{"compound": "In2Te3 (diindium tritelluride)", "system": "nanosheet", "method": "PBE+D2", "average DOS within approximately ±0.2 eV of the Fermi level [states/eV per atom]": 0.387}
{"compound": "PrN", "space_group": "Fm-3m", "method": "DFT (PBE)", "Debye temperature from elastic constants [K]": 387.1}